We ran GGA-PBE on ScGa2AlN4 (space group Pm, no. 6) and found that its mean distance d_avg of the 4 nearest atoms from the Sc site is 2.084 Å.